Computed values

Formula & Space group & Functional & Calculated band gap, with any spin-orbit shift, less the depth of the self-trapped hole's level [eV] \\
\hline
ordered MgSe$_{0.5}$S$_{0.5}$ & #115 & derived from HSE06, and from the study of self-trapping (r2SCAN, with the carrier's self-interaction removed), with any spin-orbit correction & 2.90 \\
Mg$_3$Se$_2$S & #9 & derived from HSE06, and from the study of self-trapping (r2SCAN, with the carrier's self-interaction removed), with any spin-orbit correction & 3.07 \\
BaMgC$_2$O$_6$ & #167 & derived from HSE06, and from the study of self-trapping (r2SCAN+rVV10, with the carrier's self-interaction removed), with any spin-orbit correction & 4.20 \\
ordered In$_2$Se$_{0.5}$S$_{2.5}$ & #156 & derived from HSE06, and from the study of self-trapping (r2SCAN+rVV10, with the carrier's self-interaction removed), with any spin-orbit correction & 1.39 \\